Simulation summary

* Na$_3$CuCl$_4$ (space group I$\bar{4}$2m, no. 121): PET-OMat-S (machine-learned potential) (remark: without LO-TO splitting) highest zone-center phonon frequency 209 cm-1